First-principles data

SOGGA gives V2NiSi2 (C2/m) a DOS within ~0.4 eV of EF of 0.656 states/eV per atom.
r2SCAN meta-GGA predicts that PdF₃ (#150) has a DOS within ~0.4 eV of EF of 0.346 states/eV per atom.
optB88-vdW predicts that a Cl atom occupying a Se lattice site (site 2 of 4) in Hf₂ZrSnSe₈ (#10) (1-in-16 replacement) has a DOS within ~0.4 eV of EF of 0.148 states/eV per atom.
r2SCAN meta-GGA gives La₂IrGe₃ (#191) a DOS within ~0.4 eV of EF of 0.404 states/eV per atom.
TM gives neutral antisite Pd on the Al sublattice (next to 6 Al, 2 Pd and 6 Ru) in Ru₃PdAl₄ (#47) (simulation box of 32 atoms) a DOS within ~0.4 eV of EF of 0.514 states/eV per atom.
r2SCAN meta-GGA predicts that Sn substituting for As in Nb2BAs (P63/mmc) (1 in 8) has a DOS within ~0.4 eV of EF of 0.313 states/eV per atom.
HSE06 hybrid DFT predicts that a Ga atom occupying an In lattice site (12-fold site) in CaZnIn₅ (#123) (1-in-20 replacement) has a DOS within ~0.4 eV of EF of 0.380 states/eV per atom.
r2SCAN meta-GGA predicts that Fe substituting for Mo in A15 Mo3Pt (Pm-3n) (1 in 24) has a DOS within ~0.4 eV of EF of 0.959 states/eV per atom, an electron spin polarization in an energy window around EF of -3.35 %, a total spin moment ms of the cell of 1.978 Bohr magnetons and a maximum atom-resolved spin moment of 2.977 Bohr magnetons.
DFT-LDA predicts that a Bi atom occupying an Al lattice site in cubic Pt₃Al (1-in-8 replacement) has a DOS within ~0.4 eV of EF of 0.559 states/eV per atom.
DFT (PBEsol) gives RhSi2 (Cmce) (remark: doubtful) a DOS within ~0.4 eV of EF of 0.326 states/eV per atom.
HSE06 hybrid DFT predicts that CoPd₄ (#12) (remark: doubtful: the cells may be in different spin or electronic states, so their differences needn't come from the stated change) has a DOS within ~0.4 eV of EF of 0.462 states/eV per atom.
DFT (PBEsol) predicts that a Zn atom occupying an Ag lattice site in Au₃Ag₂Bi₃ (#193) (1-in-8 replacement) has a DOS within ~0.4 eV of EF of 0.370 states/eV per atom.